Computed values

PBEsol (partly with r2SCAN force constants) + T-matrix and Boltzmann transport predicts that interstitial N in zinc-blende GeSi (F-43m) (ordered model, charge +1, no free-carrier scattering, 1e20 defects/cm³) (remark: the same calculation in r2SCAN missed its lab check on dopants that give free carriers; rough, as its electronic state depends on the k-points; the real, disordered material conducts heat much less well; rough, as an atom is too loosely held to be harmonic; the force constants are rough) has a phonon heat conductivity at a temperature of 200 K of 46.9 W/m-K, a phonon heat conductivity at a temperature of 400 K of 29.3 W/m-K and a phonon heat conductivity at a temperature of 600 K of 22.4 W/m-K.
HSE06 (partly with r2SCAN force constants) + T-matrix and Boltzmann transport gives S at the O position in monoclinic Ga₂O₃ (threefold (two octahedral Ga neighbors) O site, charge +2, S relaxed off the site, no free-carrier scattering, 1e20 defects/cm³, averaged over directions) (remark: the same calculation in r2SCAN missed its lab check on dopants that give free carriers; the defect's scattering is probably a little low) a phonon heat conductivity at a temperature of 200 K of 19.7 W/m-K, a phonon heat conductivity at a temperature of 400 K of 9.95 W/m-K and a phonon heat conductivity at a temperature of 600 K of 6.82 W/m-K.
HSE06 (partly with r2SCAN force constants) + T-matrix and Boltzmann transport predicts that interstitial Na in bixbyite In2O3 (Ia-3) (charge +1, no free-carrier scattering, 1e20 defects/cm³) (remark: the same calculation in r2SCAN missed its lab check on dopants that give free carriers; the defect's scattering is probably a little low) has a phonon heat conductivity at a temperature of 200 K of 19.0 W/m-K, a phonon heat conductivity at a temperature of 400 K of 8.66 W/m-K and a phonon heat conductivity at a temperature of 600 K of 5.92 W/m-K.
PBEsol (partly with r2SCAN force constants) + T-matrix and Boltzmann transport predicts that Sr on Zn's site in wurtzite ZnO (P63mc) (neutral, 1e20 defects/cm³, averaged over directions) (remark: the same calculation in r2SCAN missed its lab check) has a phonon heat conductivity at a temperature of 200 K of 42.8 W/m-K, a phonon heat conductivity at a temperature of 400 K of 22.1 W/m-K and a phonon heat conductivity at a temperature of 600 K of 14.5 W/m-K.